Simulation summary

formula  space group  system  theory  remark  net spin moment of the cell [μB]  largest spin moment on one atom [μB]
beta-indium monoselenide  -  Cl(Se) defect, 1 of 16 replaced  optB88-vdW  doubtful: the moment doesn't fit the electron count, so bands are partly filled on this k-mesh  0.555  0.087
GaAl₃PAs₃  Pm  V(As)⁰ defect (next to 3 Al and 1 Ga), 32-atom supercell  LDA  doubtful  0.125  0.029